Simulation summary

compound	symmetry	functional	mean Bader basin volume (Ag) [Å³]	mean Bader basin volume (Mn) [Å³]	mean Bader basin volume (Se) [Å³]	mean Bader basin volume (O) [Å³]
AgMn(SeO4)2	P-1, triclinic	r2SCAN	20.3	7.8	8.0	13.7